When Er-substituted polar orthorhombic HfO2 with Er on 6.25% of cation sites and 1.56% of the O sites vacant to compensate it (fully relaxed, one Hf30Er2O63 special quasirandom structure (SQS), single-domain, x_1 along the long axis and x_3 along P, with P referenced to fluorite) is calculated with DFT-PBEsol (remark: not checked against measurements), the C11 is 372 GPa, the C22 is 381 GPa, the C33 is 378 GPa, the C23 is 128 GPa, the C13 is 118 GPa and the C12 is 149 GPa.
When the gas-phase electron-impact dissociative ionization TaHF2 + e⁻ → F⁺ + TaHF + 2e⁻ is calculated with ωB97M-V//ωB97X-D3(BJ) (remark: not checked against measurements; a ground state's spin is unsure), the thermodynamic threshold energy at 0 K is 24.37 eV.
When OH adsorbed on hydroxylated hexagonal La2O3(0001), with 10.0 OH per nm² (non-dissociative adsorption, θ = 0.83 nm⁻²) is calculated with ωB97M-V//r2SCAN+rVV10 (remark: not checked against measurements; one of several forms of this termination; the surface is metastable, as it has a lower form), the electronic adsorption energy ΔE_ads, exothermic negative is -1.66 eV.
When polar orthorhombic (Pca21) Hf0.5Zr0.5O2 with Y on 6.25% of the cation sites and compensating vacancies on 1.56% of the O sites ((111) film at -3% biaxial strain, one quasi-random Hf15Zr15Y2O63 cell, uniform polarization reversal with the polar and spacer layers swapping roles) is calculated with r2SCAN+rVV10, the mean anion–cation relative displacement is 0.563 angstrom and the effective charge of an anion over its travel is -1.97 e.